Computed values

When monoclinic Nb2Ta in C2/m is calculated with r2SCAN, the shortest Ta–neighbor distance in the first coordination shell is 2.868 Å and the maximum first-shell bond length around tantalum is 2.873 Å.